Simulation summary

CdSnO3 in C2/m | PBEsol | d$_{min}$(Sn–any atom): 1.968 Å
Mg1 O4 Sn2 in #12 | LDA | d$_{min}$(Sn–any atom): 1.981 Å